First-principles data

first intermediate in the aqueous cleavage of the Si-H bond of SiH(CH3)2-H (a cluster model of hydrogen-rich SiC or SiCO) by OH⁻, 3 further explicit waters, etchant at 1 mol/L, associative path; at this point: adduct | ωB97M-V/SMD//B3LYP-D4 | Si-H Wiberg bond order (bond to the leaving group): 0.76 | intrinsic atomic orbital charge on the central Si: 1.06 e | intrinsic atomic orbital charge on the leaving H: -0.33 e | Si-O Wiberg bond order (new bond): 0.31
4H-SiC (P63mc), C on Si's site next to interstitial F, on the hexagonal site of Si, net spin 0 μB at charge +1 and 1 μB at charge 0 | DD-r2SCAN (remark: one charge is never the lowest (negative U)) | mass-weighted displacement ΔQ between the charge states (+1/0): 1.16 amu^½ Å | largest displacement of an atom between the charge states (+1/0): 0.18 Å
layered hexagonal GaN alloyed with Zn and Ge (8.33% and 8.33% of the cation sublattice, respectively), flat layers imposed, fully relaxed, single Ga$_{40}$Zn$_4$Ge$_4$N$_{48}$ SQS | r2SCAN+rVV10 | effective coordination number of N: 3.6 | mean bond length of N: 1.939 Å
Al(C$_2$H$_5$)Cl$_2$* → Al(C$_2$H$_5$)Cl* + Cl* on η2-CuAl(001) (Al/Cu-terminated, axis convention b < c < a) | r2SCAN+rVV10//rev-vdW-DF2 (remark: the same calculation in rev-vdW-DF2 missed its lab check) | activation barrier from the adsorbed reactant: 0.74 eV | energy of the transition state relative to the gas-phase reactant: -1.58 eV
α-aluminum oxide (R$\bar{3}$c), Ca on the Al site adjacent to Ca on the Al site, charge -1, spin 1/2, about C1 symmetry, nucleus: O with 2 Al at 1.85 to 1.92 Å and 2 Ca at 2.12 to 2.22 Å, with the most spin | r2SCAN on HSE06 geometries | quadrupole coupling eQVzz/h of ¹⁷O: -7.80 MHz | net spin on the atom (in its Voronoi cell): 0.469 electrons
β-gallium(III) oxide, Li on the Ga site adjacent to N on the O site, charge +3, on the O site with 3 Ga at 1.84 to 1.94 Å and the Ga site with 4 O at 1.84 to 1.87 Å, atom: Li with 4 O at 1.73 to 1.96 Å, 2 Ga at 2.35 to 2.57 Å and 1 N at 2.36 Å, part of the defect | r²SCAN | Bader charge of Li (ground state): 0.83 e
vitreous La$_2$Si$_2$O$_7$, one Kr atom, at one cell's bottleneck, in a ring of 5 La and 5 O atoms, centred 1.63 Å from the nearest atom of the undisturbed glass, closest contact Kr to O 2.67 Å | r2SCAN+rVV10 (remark: a learned potential made the glass; bonds of the glass change; a lower path may be missing; the top is approximate, as no saddle converged) | length of the hop over the barrier: 4.4 Å | largest net move of an atom of the glass in the hop over the barrier: 1.1 Å | barrier of that single hop from its shallower side (at coarser settings): 0.67 eV | barrier of that single hop from its deeper side (at coarser settings): 3.43 eV
α-cristobalite SiO2(101) with 4.9 single silanols per nm², O atom (in ClOV; bonded to V; accepting an H bond from O) of the adsorbed product of the step O-VOCl2* + H → O-VOCl* + HCl (earlier: VOCl3 binds at O-H and loses Cl as HCl), coverage 0.61 per nm² | r2SCAN+rVV10 (remark: the product may have lower forms) | bond length O-V: 1.59 Å | hydrogen-bond length from H to its acceptor (accepted from O): 1.72 Å | height above the adsorbate-free surface's top heavy atom: 1.3 Å
niobium disilicide (P6$_2$22), Hf on the Si site | r²SCAN (remark: not checked against measurements) | solution energy (against bulk Hf and bulk Si): 1.64 eV
ordered Mg$_{0.5}$Zn$_{0.5}$O (Pmc2$_1$), Pt on the Zn site, atomically ordered alloy, each species in equilibrium with its pure elemental phase | HSE06 (remark: a hybrid suits this metal reservoir poorly; not checked against measurements) | formation energy with Fermi level in mid gap: 4.73 eV | most stable charge with Fermi level in mid gap: 1 e | formation energy with Fermi level at valence band top (charge +2): 1.84 eV | formation energy with Fermi level at valence band top (charge +1): 2.80 eV | formation energy with Fermi level at valence band top (charge 0): 5.25 eV | formation energy with Fermi level at valence band top (charge -1): 8.26 eV
O vacancy with 2 N in place of 2 O beside it near the interface of monoclinic HfO2(001) on amorphous SiO2, m-HfO$_2$ side of interface 1, defect-interface separation 0.7 Å | HSE06 (remark: one site in one model; involves a charge at which two N have bonded as N2 or its anion; the defect moves or rebonds away from this site; this method missed its lab check) | transition level above valence band of monoclinic HfO2 (+6/+5): 0.48 eV
a-InGaO (In:Ga = 2:1), Ga atom (bonded to 4 O; to 5 O without the defect; 2.65 Å from the defect) at interstitial H (charge -1; as H on metal; nearest metals In at 1.8 Å, In at 2.0 Å, Ga at 2.7 Å, In at 3.5 Å and In at 3.6 Å) | r²SCAN (remark: not checked against measurements; a learned potential made the glass; usually not the lowest form at this charge; includes a lasting rearrangement of the glass; without the cell's charged background, about 0.2 eV higher per unit of positive charge; with the core hole its sign may differ) | initial-state Ga 1s binding-energy shift (relative to its element's mean in the defect-free film): 0.09 eV | initial-state Ga 1s binding-energy shift (relative to the same atom without the defect): -0.42 eV